DFT results

SnTi3 [Pm-3m], -0.8% biaxial strain in the (001) plane | WC | calculated energy band gap 0.00 eV
BeMnS2 [I-42d], at 4.5 GPa | r2SCAN | volume per atom 16.6 A^3/atom
Heusler AlCo2Nb, -1% uniaxial strain along [001] | PET-OMat-S (machine-learned potential) | volume per atom 13.2 A^3/atom
Ba4O8SnW [P4/mmm] | r2SCAN | DOS within ~0.4 eV of EF 0.211 states/eV per atom
Ge3Sb2Se2Te4 [R3m] | r2SCAN+rVV10 | lattice parameter a 4.111 angstrom | c-axis lattice parameter 62.91 angstrom | ρ_calc 6.113 g cm⁻³ | ⟨dNN⟩ 2.837 angstrom
Ca2AuCu4As3 [P-4m2] | PET-OMAD-S (machine-learned potential) | lowest q = 0 optical phonon frequency ν_opt (minus sign if imaginary) 38.06 1/cm
CMg2NTi4 [P-3m1], -1% uniaxial strain along [0001] | PBEsol | DOS within ~0.2 eV of EF 0.707 states/eV per atom | strain energy 0.921 meV atom⁻¹ | uniaxial normal stress (compression negative) -1.980 GPa
carbon dioxide (CO2) [Pa-3] | TASK (remark: doubtful) | harmonic average of the effective mass of holes over crystal directions 6.121 mₑ